{"compound": "ordered MgSe0.5Te0.5", "space_group": "I-42d", "system": "under 3 GPa pressure", "method": "HSE06", "computed VBM–CBM gap [eV]": 3.51}
{"compound": "Rh2CuAl", "space_group": "Fm-3m", "method": "MACE-MPA-0 (machine-learned potential)", "volume [Å^3/atom]": 13.4}
{"compound": "Ge2W", "space_group": "I4/mmm", "method": "HISS", "volume [Å^3/atom]": 14.7}
{"compound": "Si7C", "space_group": "Amm2", "method": "GFN1-xTB (tight binding)", "remark": "without LO-TO splitting", "highest-frequency Γ mode without LO–TO splitting [cm^-1]": 509}
{"compound": "AgInSn", "space_group": "P2/m", "method": "BEEF-vdW", "density of electronic states g(E) within roughly 0.2 eV on either side of the Fermi level [states/eV per atom]": 0.420}
{"compound": "ordered SnS0.25Se0.25Te0.5", "space_group": "R-3m", "system": "under 3 GPa pressure", "method": "HSE06", "volume [Å^3/atom]": 27.2}
{"compound": "ScTiSnN", "space_group": "P-3m1", "method": "r²SCAN", "volume [Å^3/atom]": 15.7}
{"compound": "cubic perovskite CsMgCl3", "space_group": "Pm-3m", "method": "GGA-PBEsol", "bulk modulus B0 [GPa]": 36}
{"compound": "MgTiPdIn", "space_group": "P4mm", "method": "GGA-PBEsol", "remark": "doubtful", "⟨vF⟩ [10⁵ m/s]": 2.760}
{"compound": "rock-salt SrO", "space_group": "Fm-3m", "system": "at 12 GPa", "method": "LDA (VWN)", "remark": "doubtful", "direction-averaged hole mass mh (harmonic mean) [m_0]": 0.940}
{"compound": "ordered In0.2Ga0.6Al0.2As0.4Sb0.6", "space_group": "Cm", "method": "MACE-MPA-0+D3(BJ) (machine-learned potential)", "Voigt–Reuss–Hill shear modulus [GPa]": 24.71, "Young's modulus (Voigt–Reuss–Hill average) [GPa]": 64.65, "maximum zone-centre phonon frequency ω_max of the modelled cell [cm^-1]": 317.8, "ΔH_mix relative to Ga4AlAs2Sb3 (Cm) and In4AlAs2Sb3 (Cm) [meV atom⁻¹]": 10.41, "VRH Poisson's ratio": 0.308, "empirically predicted hardness HV [GPa]": 3.731}
{"compound": "GaAlBAs3", "space_group": "C2221", "method": "TASK", "computed VBM–CBM gap [eV]": 1.84}
{"compound": "CuC2N2S2", "space_group": "P-1", "method": "HSE06+D3(BJ)", "remark": "not the ground state", "net magnetic moment μ [Bohr magnetons per atom]": 0.14}
{"compound": "ordered Sn0.25Ge0.75C", "space_group": "Amm2", "method": "r²SCAN", "volume [Å^3/atom]": 13.6}
{"compound": "Hf2SnNbSe8", "space_group": "P3m1", "method": "HSE06", "computed VBM–CBM gap [eV]": 0.00}
{"compound": "Pb5CdS6", "space_group": "P-3m1", "method": "GGA-PBEsol", "computed VBM–CBM gap [eV]": 0.33}